{"formula": "Mg2GeO4", "sg": "Fd-3m", "case": "+3.6% uniaxial strain along [001], other dimensions held", "xc": "DFT-r2SCAN", "average nearest-neighbor distance [Å]": 1.877, "min. Mg–1NN distance [Å]": 2.069, "d_max from Mg to its first coordination shell [Å]": 2.129}